Simulation summary

| Formula | Symmetry | Method | Result |
|---|---|---|---|
| Cd2ZnTe3 | #71 | DFT (LDA) | density of states within about 0.2 eV of the Fermi energy 0.511 states/eV per atom |
| Be2Cd3Se4Te | #44 | hybrid DFT (HSE06) | theoretical minimum vertical band gap 1.501 eV |